First-principles data

- SnAs2S2Te2 (No. 160): rVV10 volume 26.3 Å³ per atom
- ZnTeO4 (P2/c), +1.2% biaxial strain in the (010) plane: GGA-PBEsol volume 11.3 Å³ per atom